Computed values

1. clean amorphous InGaZnO4 surface, C atom (bonded to 3 H and C; C-C 1.53 Å; 0.6 Å above the adsorbate-free surface's top heavy atom) of intact adsorbed GaEt3, surface coverage 0.86 nm⁻²: PBEsol ΔSCF on r2SCAN+rVV10 geometries (remark: its lab check passed, but had no case like this; one small patch, and a learned potential made the glass; partly dissociated, with a bond stretched by over 18%; at best metastable, as a reacted form is lower) core-level C 1s binding energy (from the vacuum level of the adsorbate-free surface, calibrated to one measured line) 289.92 eV